First-principles data

Within r²SCAN+rVV10, aluminum-site gallium (Ga_Al) (site 1 of 3) in Sr2MgIn3Al4 [P-4m2] (1 in 16) is found to have a substitution energy of -0.16 eV.
Within DFT-r2SCAN, Al3Ga5P4As4 [P-1] is found to have a volume of 17.8 Å³ per atom.
A neutral Cu interstitial in MgMn2Cl6 [C2/m] (36-atom cell) was studied in r²SCAN+rVV10 (remark: not the ground state), where its computed widest gap near the Fermi level equals 2.486 eV and its computed gap between filled and empty levels equals 0.066 eV.
A 2D form of H2P2ZrO6 [P-3] (2 layers) was studied in DFT-r2SCAN, where its ionization potential equals 7.07 eV.
Within DFT-r2SCAN, Ba3LaSr4Zn2 [Amm2] is found to have an energy of formation of -0.06 eV per atom.
A neutral gallium-on-indium antisite (Ga_In) (site 1 of 2) in Sc2In2GaN5 [R3m] (30-atom cell, from the pure elements) was studied in MACE-MPA-0 (machine-learned potential), where its defect formation energy equals -0.57 eV.
Within DFT-r2SCAN, Se substituting for O (next to 2 Ba and 4 Sr) in BaSr3O4 [Pm-3m] (1 in 16) is found to have a lattice constant a of 5.359 Å, a mean distance from the doped site to its 6 nearest neighbours of 2.891 Å and a change in volume per atom of 5.022 %.
the (100) CaRuCoAs2 surface [I-4m2] (7.9 Å film) was studied in DFT-r2SCAN, where its work function equals 4.25 eV.
The (001) surface of ScAu4 [I4/m] (8.1 Å film) was studied in DFT-r2SCAN, where its mean distance to the nearest neighbour equals 2.830 Å, its distance between the film's outermost nuclei equals 6.098 Å and its shortest distance between two atoms equals 2.816 Å.
InGaO3 II was studied in DD-RSH-CAM, where its computed widest gap near the Fermi level equals 4.630 eV and its computed gap between filled and empty levels equals 4.630 eV. In the lab, InGaO3 (β-Ga2O3 type, C2/m) shows a band gap of 3.3 eV (approximate).
the (10-10) GaSiO3 surface [P-31m] (8.1 Å film) was studied in DFT-PBEsol, where its ionization potential equals 7.43 eV.
Within DFT-PBEsol, the (010) K2AuAgO4 surface [Amm2] (10.7 Å film) is found to have an ionization potential of 3.98 eV.
InGa3Al2P6 [C2] was studied in DFT-PBEsol, where its volume equals 21.0 Å³ per atom.
Ba2Ag3PdZn4 [C222] was studied in r²SCAN+SOC (remark: doubtful: it includes the strain energy of another functional's geometry), where its energy of formation equals -0.28 eV per atom.
Within DFT-r2SCAN, TiNbSi4 [C2/m] is found to have a volume of 14.6 Å³ per atom.
A neutral Sn vacancy (next to 4 Si) in SnSi4C [Cm] (36-atom cell) was studied in DFT-HSE06, where its density of states within about 0.4 eV of the Fermi level equals 0.181 states/eV per atom.
Within DFT-HSE06, a neutral N vacancy (site 2 of 5) in Ga8N7P [Cm] (32-atom cell, from the pure elements) (remark: doubtful: it includes the strain energy of another functional's geometry) is found to have a defect formation energy of 2.95 eV.
Within RS-DDH, Ba2SrO3 [Immm] is found to have a computed band gap of 4.22 eV.
Ni4B4ClF19 [C2] was studied in DFT-HSE06 (remark: not the ground state), where its computed widest gap near the Fermi level equals 4.841 eV, its computed gap between filled and empty levels equals 4.841 eV and its largest spin moment on one atom equals 1.804 μB.
Pd2Au2Zn [Fmmm] was studied in r²SCAN+SOC, where its density of states within about 0.4 eV of the Fermi level equals 0.273 states/eV per atom.
The (11-20) surface of NaYTl2Cl6 [R-3] (11.3 Å film) was studied in HISS, where its electron affinity equals 2.80 eV.
Indium-site tantalum (Ta_In) (site 2 of 2) in gamma-indium monoselenide [R3m] (1 in 14) was studied in r²SCAN+D3(BJ), where its net spin moment of the cell equals 2 μB and its largest spin moment on one atom equals 1.077 μB.
Tin-site gold (Au_Sn) in Ti2Sn [P6_3/mmc] (1 in 12) was studied in DFT-HSE06 (remark: doubtful), where its substitution energy equals 0.60 eV.
A neutral gallium-on-lithium antisite (Ga_Li) (site 1 of 2) in Li2InGaSe4 [I-4] (40-atom cell) was studied in PBE0, where its computed gap between filled and empty levels equals 2.036 eV.
The (110) surface of Zr3Fe [P4/mmm] (4.5 Å film) was studied in DFT-HSE06 (remark: doubtful), where its largest spin moment on one atom equals 2.404 μB.
Ca2AlGaO5 [P1] was studied in N12-SX (remark: doubtful: it includes the strain energy of another functional's geometry), where its energy of mixing from Ca2Ga2O5 and Ca2Al2O5 in the Ima2 structure equals 1.150 meV/atom.
Cu3AgIn4Te8 [Cm] was studied in DFT-r2SCAN, where its computed band gap equals 0.00 eV.
Within DFT-HSE06, Be substituting for Fe in Fe3Ge [Pm-3m] (1 in 24) (remark: doubtful) is found to have a substitution energy of 0.33 eV.
MgNiO3 [Pnma] was studied in DFT-PBEsol, where its lowest optical phonon at the zone centre (negative if imaginary) equals -94.99 cm⁻¹.
Sr2AuSb [Fm-3m] was studied in DFT-HSE06, where its lattice constant a equals 7.900 Å, its density equals 6.654 g/cm³, its mean distance to the nearest neighbour equals 3.421 Å and its shortest distance between two atoms equals 3.421 Å.
Zinc-site indium (In_Zn) in CdZnSeTe [Pmn2_1] (1 in 8) was studied in optPBE-vdW (remark: doubtful: it includes the strain energy of another functional's geometry), where its substitution energy equals 0.91 eV.
Within DFT-PBEsol, a neutral vacant lithium site (Va_Li) (site 2 of 3) in Li5CuO4 [C2/m] (40-atom cell) is found to have a net spin moment of the cell of 1 μB and a largest spin moment on one atom of 0.145 μB.